Calculated properties

Task: estimate the r²SCAN result for α-ZnP2 (ε_[001] = -0.75%, uniaxial).
Answer: mean transverse strain ε_trans 0.204 %

Q: What does HSE06 give for kesterite-type SnZnCu2S4 (ε_[001] = +3%, uniaxial)?
A: The mean transverse strain ε_trans is -1.123 %.

Task: estimate the r²SCAN result for LuLa3O6 (space group P3m1) (ε_[0001] = +3.6%, uniaxial).
Answer: mean transverse strain ε_trans -0.852 %

Q: What does r²SCAN give for GaCo2Sc3 (space group P4/mmm) (ε_[001] = -3.6%, uniaxial)?
A: The mean transverse strain ε_trans is 1.176 %.

Task: estimate the HSE06 result for delafossite CuLaO2 (space group R-3m) (ε_[11-20] = +1%, uniaxial).
Answer: mean transverse strain ε_trans -0.274 %

Task: estimate the r²SCAN result for BaPdO3 (space group P63mc) (+1.2% uniaxial strain along [11-20]).
Answer: mean transverse strain ε_trans -0.250 %

Q: What does r²SCAN give for TlLi2AsI6 (space group R-3) (ε_[0001] = +2%, uniaxial)?
A: The mean transverse strain ε_trans is -0.321 %.

Task: estimate the r²SCAN result for ordered Cd0.5Zn0.5S (space group P-4m2) (ε_[001] = +0.8%, uniaxial).
Answer: mean transverse strain ε_trans -0.339 %

Q: What does r²SCAN give for Bi2SnZn (space group I-42d) (ε_[001] = +0.75%, uniaxial)?
A: The mean transverse strain ε_trans is -0.271 %.

Q: What does r²SCAN give for TaP (space group I41md) (ε_[110] = -0.8%, uniaxial)?
A: The mean transverse strain ε_trans is 0.195 %.

Q: What does r²SCAN give for Ru (ε_[11-20] = -1.5%, uniaxial)?
A: The mean transverse strain ε_trans is 0.342 %.

Task: estimate the r2SCAN+D3(BJ) result for Hf3SSe4Te (space group P3m1) (ε_[11-20] = -1%, uniaxial).
Answer: mean transverse strain ε_trans 0.189 %

Task: estimate the r²SCAN result for cassiterite (SnO2) (ε_[110] = -4.5%, uniaxial).
Answer: mean transverse strain ε_trans 0.735 %

Q: What does r²SCAN give for ZnTe (space group P6422) (-2.4% uniaxial strain along [1-100])?
A: The mean transverse strain ε_trans is 0.641 %.

Q: What does r2SCAN+D3(BJ) give for ordered W0.5Mo0.5S1.5Se0.5 (space group P3m1) (ε_[0001] = +3.6%, uniaxial)?
A: The mean transverse strain ε_trans is -0.095 %.

Q: What does r²SCAN give for Pt2Te (space group P63/mmc) (ε_[1-100] = +4.5%, uniaxial)?
A: The mean transverse strain ε_trans is -1.724 %.

Q: What does r²SCAN give for ordered In0.5Ga0.5BN2 (space group I-42m) (ε_[001] = -0.8%, uniaxial)?
A: The mean transverse strain ε_trans is 0.257 %.

Task: estimate the r²SCAN result for 8H-SiC (space group P63mc) (+3% uniaxial strain along [0001]).
Answer: mean transverse strain ε_trans -0.201 %

Task: estimate the r²SCAN result for ordered Sn0.2Ge0.8 (space group R3m) (ε_[0001] = +0.8%, uniaxial).
Answer: mean transverse strain ε_trans -0.133 %

Q: What does HSE06 give for delafossite InAgO2 (ε_[1-100] = -1.2%, uniaxial)?
A: The mean transverse strain ε_trans is 0.305 %.

Task: estimate the r²SCAN result for GeSi3C4 (space group P-4m2) (+1.5% uniaxial strain along [001]).
Answer: mean transverse strain ε_trans -0.355 %

Q: What does HSE06 give for CuLiAuPSe4 (space group I-4) (ε_[001] = +1%, uniaxial)?
A: The mean transverse strain ε_trans is -0.356 %.

Q: What does r²SCAN give for YNaAs2O7 (space group C2) (ε_[100] = +1%, uniaxial)?
A: The mean transverse strain ε_trans is -0.262 %.

Task: estimate the r²SCAN result for ordered AlP0.5As0.5 (space group P3m1) (ε_[0001] = +3%, uniaxial).
Answer: mean transverse strain ε_trans -0.519 %